Calculated properties

We ran r2SCAN+D3(BJ) on BiSb3S2Se4 in No. 6 and found that its cell volume per atom is 27 A^3/atom.